{"compound": "AlHTe", "space_group": "No. 36", "method": "r²SCAN", "cell volume per atom [Å3/atom]": 23.7}
{"compound": "Fe3TiS4", "space_group": "P-43m", "method": "r²SCAN", "computed band gap [eV]": 0.21}
{"compound": "rock-salt CoO", "space_group": "Fm-3m", "method": "HSE06+D3", "computed direct gap Eg^dir [eV]": 4.17, "mass density [g cm⁻³]": 6.46, "experiment": "density 6.5 g/cm³ (298 K)"}
{"compound": "K5Ag3F12", "space_group": "No. 2", "method": "r²SCAN", "ΔEf [eV per atom]": -2.19}